Calculated properties

Calculations on ordered Al0.5Ga0.5N (space group P3m1, trigonal) (ordering with P3m1 symmetry, 38% of pairs unlike) with r2SCAN+D3(BJ) (remark: doubtful: it includes the strain energy of another functional's geometry) yield a total energy minus that of the P3m1 configuration in which 25% of pairs are unlike of 0.219 meV/atom.

With HSE06 hybrid DFT, we obtain for Ga2PSb (space group P3m1) (P3m1 order with 50% unlike pairs) (remark: doubtful: it includes the strain energy of another functional's geometry) a total energy minus that of the P3m1 configuration in which 25% of pairs are unlike of 3.362 meV/atom.